DFT results

According to HSEsol, lutetium niobate (LuNbO₄) [P2/c, No. 13] has a calculated energy band gap of 4.9 eV.
According to PBE, TiVGe2Si2 [F222] (+3.38% shear strain between [001] and [100]) has a calculated energy band gap of 0.0 eV.